Simulation summary

Compound, Case, Method, Remark, "Change in adsorbate binding energy from the clean surface (positive = weakened, negative = strengthened) [eV]"
Mo(CH2CHCHCH2)3 adsorbed on Mo(110) already carrying 9.1 O adatoms per square nanometre, slab area 1.75 × 10⁻¹⁴ cm² per cell, RPBE//rev-vdW-DF2, the same calculation in rev-vdW-DF2 missed its lab check on clean surfaces; an adsorbed state may be short-lived, 4.47